crystal	symmetry	system	theory	remark	formation energy E_f [eV]
In2Ga2Al3Sb7	P1	neutral antimony on the aluminum site (site 2 of 3), relative to the pure elements, supercell of 28 atoms	MACE-MPA-0 (machine-learned potential)	-	1.09
Pb3Cd2S5	C2/m	neutral S vacancy (site 3 of 3), 30-atom cell, from the pure elements	SCAN	doubtful: it includes the strain energy of another functional's geometry	2.24
Mg3Cd3S4Te2	Pm	neutral Cd-on-Mg antisite (site 1 of 3), 48-atom cell, from the pure elements	PBEsol	-	1.34
MoSi3C4	Pmm2	neutral silicon vacancy (site 2 of 2), relative to the pure elements, supercell of 32 atoms	PBEsol	-	5.60